[HSE06] ZrTiSi4 (C2/m): ΔHf = -0.35 eV/atom
[DD-r²SCANH+SOC] BiAlF6 (R-3), external pressure of 8 GPa: theoretical minimum direct band gap = 8.312 eV
[PBEsol] B-Ta2O5 (C2/c), -1.5% biaxial strain in the (001) plane (remark: without LO-TO splitting): highest-frequency Γ mode without LO–TO splitting = 951 cm⁻¹
[PBEsol] RbGaBr2Cl (P-1): ε(0) = 6.2
[TASK] BaMg3Te4 (P4/mmm): average electron effective mass = 0.27 m_e
[r²SCAN+rVV10] CdPt2Si2 (C2/m), on the lattice of MgPt2Si2: DOS within ~0.2 eV of EF = 0.310 states/eV per atom
[r2SCAN] h-TiAl2, -1% (100) biaxial strain (remark: without LO-TO splitting): highest-frequency Γ mode without LO–TO splitting = 373 cm⁻¹
[PBEsol] AlPdGa (P-6m2): lowest Γ-point phonon frequency excluding acoustic modes (imaginary reported as negative) = 44.20 cm⁻¹
[r2SCAN] TaW (Cmmm): DOS within ~0.2 eV of EF = 0.744 states/eV per atom, average Fermi velocity = 6.430 10⁵ m/s, Hill shear modulus = 76.87 GPa, aggregate Young's modulus Y (VRH) = 209.7 GPa, Poisson's ratio from the Hill-averaged bulk and shear moduli = 0.364, isotropic aggregate VP = 4.471 km s⁻¹
[r2SCAN] PbLa2TiO6 (R-3) (remark: doubtful): average electron effective mass = 2.57 m_e
[MACE-MPA-0 (machine-learned potential)] ScVO3 (R3c): aggregate shear-wave velocity VS = 4.102 km s⁻¹, θD^el = 609.9 K
[PBEsol] CsAlSbH (R3m): ε(0) = 9.7
[PBEsol] As4O7 (P-1): bulk modulus B = 36 GPa
[HSE06] Ge5Si (I-4m2): lattice constant a = 3.980 Å, c lattice constant = 16.88 Å, mass per unit volume = 4.859 g/cm^3, nearest-neighbor distance averaged over all atoms = 2.430 Å, shortest center-to-vertex distance in the Ge coordination polyhedron = 2.413 Å, maximum first-shell Ge–neighbour separation r_max = 2.451 Å
[HSE03+SOC] ZrRu3B (Pm-3m), constrained to the TaRu3B lattice: theoretical band gap = 0.00 eV
[HSE06] Ca5NbO6 (C2/m) (remark: doubtful: a missing or small moment may come from starting with too little spin, or none): theoretical band gap = 0.00 eV
[WC] ZnAlAsS (R3m) (remark: without LO-TO splitting): highest-frequency Γ mode without LO–TO splitting = 408 cm⁻¹
[r2SCAN] AlBPSb (P3m1), +2% biaxial strain in the (0001) plane: cell volume per atom = 20.2 Å³/atom
[r2SCAN] Zn2HfSnO6 (P21/c): ΔHf = -2.26 eV/atom
[r²SCAN-L] KBaSb (F-43m) (remark: doubtful): average electron effective mass = 0.25 m_e
[LDA] GeSb2S2Te2 (R3m), shear strain of +3.6% between the [11-20] and [0001] directions: strain energy = 3.865 meV atom⁻¹, τ_shear = 1.317 GPa
[r²SCAN+rVV10] Cd2Be4S3Se3 (P3m1): directional harmonic mean hole mass ⟨1/mh*⟩⁻¹ = 0.665 m_e
[PBEsol] Zn3Ga2Se6 (R3), ε = +2% along [0001], all other strain components zero (remark: doubtful): direction-averaged optical dielectric constant = 7.587, zero-frequency electronic refractive index (directional average) = 2.755
[PET-OMat-S (machine-learned potential)] Sr2Se3 (I41md), at 1 GPa: cell volume per atom = 28.1 Å³/atom
[WC] mercury(II) telluride (F-43m), +1.2% (001) biaxial strain: strain energy = 1.110 meV atom⁻¹, avg. in-plane stress (+ = tension) = 0.460 GPa
[PET-OMAD-S (machine-learned potential)] KN3 (R-3m): lowest Γ-point phonon frequency excluding acoustic modes (imaginary reported as negative) = 123.8 cm⁻¹
[LDA] IrPdCuAl (F-43m): DOS within ~0.2 eV of EF = 0.360 states/eV per atom, average Fermi velocity = 5.626 10⁵ m/s
[HSE06] Zr2N2O (I4/mmm), -0.8% (001) biaxial strain: theoretical minimum direct band gap = 3.128 eV
[r²SCAN+D3(BJ)] Zr4S2Se5Te (P3m1): cell volume per atom = 25.4 Å³/atom
[HLE17] InAl2NP2 (Imm2), external pressure of 2 GPa: theoretical band gap = 1.51 eV
[HISS] TaWMo2S8 (P3m1), (0001)-plane biaxial strain: +1.5%, cell clamped out of plane: theoretical band gap = 0.00 eV
[GFN1-xTB (tight binding)] GeSi5 (P3m1), external pressure of 0.5 GPa: cell volume per atom = 22.2 Å³/atom